Computed values

At the G0W0 with spin-orbit coupling level, NaGeTaO5 in C2/c, #15 shows a calculated band gap of 5.88 eV.

At the DFT (PBEsol) level, CsLa2Te3 in R3m, #160 shows a phonon-limited resistivity at 300 K along the best direction of 54.73 μΩ cm, a ratio of the highest to the lowest resistivity by direction of 68.86, a phonon-limited resistivity at 77 K by Ziman's formula of 17.37 μΩ cm, a rise of the phonon-limited resistivity with temperature at 300 K of 0.34 % per K, a Drude lifetime of the electrons at 300 K of 11.5 fs and a plasma energy in PBEsol of 2.29 eV.

At the rev-vdW-DF2 level, Hg3PoF6 in P1, #1 shows an energy of formation of -1.60 eV/atom.

At the DD-r²SCANH with spin-orbit coupling level, BaZnOTe in R3m, #160 shows an excess of the least direct gap over the band gap by DD-r2SCANH of 0.08 eV.